PBEsol predicts that elpasolite Cs<sub>2</sub>LiLaCl<sub>6</sub> (Fm-3m) (+0.75% shear strain between [001] and [110]) has a lowest optical phonon frequency at Γ (imaginary shown as negative) of 12.67 1/cm, an average high-frequency dielectric constant of 3.025 and a static refractive index n(0) averaged over directions of 1.739.
MS2 predicts that TiSiO<sub>4</sub> (P2/c) (at 4 GPa) (remark: doubtful) has an electron effective mass of 2.38 m_e.
PET-OMat-S (machine-learned potential) predicts that Sc2Li2Sn (P4/mbm) has a G<sub>VRH</sub> of 16.74 GPa, an isotropic Young's modulus in the Voigt–Reuss–Hill (VRH) scheme of 44.84 GPa, an elastic stiffness coefficient c<sub>11</sub> of 62.50 GPa, an elastic stiffness coefficient c<sub>12</sub> of 48.01 GPa, an elastic stiffness coefficient c<sub>13</sub> of 33.83 GPa and an elastic stiffness coefficient c<sub>33</sub> of 63.67 GPa.
LDA gives NaBi<sub>2</sub>NbO<sub>6</sub> (P4mm) a formation energy of -2.00 eV atom⁻¹.
optB86b-vdW gives Pd3TeSe5 (P3m1) (on the lattice of Pt3TeSe5) a calculated electronic band gap of 0.00 eV.
PBE predicts that LuZrNbAl (Pmm2) has an atomic volume of 21.2 Å3/atom.
vdW-DF gives GaAl<sub>2</sub>P<sub>2</sub>Sb (Imm2) an electron effective mass of 0.12 m_e.
r2SCAN predicts that a sheet of MnBr2 (on the lattice of MnCl2) has a lowest optical phonon frequency at Γ (imaginary shown as negative) of 87.44 1/cm.